{"compound": "(111)-oriented Dy2RhAg surface", "space_group": "Fm-3m", "method": "r2SCAN", "vacuum work function [eV]": 3.1}
{"compound": "BaPd2As2", "space_group": "P4/mmm", "system": "(103) surface", "method": "r2SCAN", "vacuum work function [eV]": 3.5}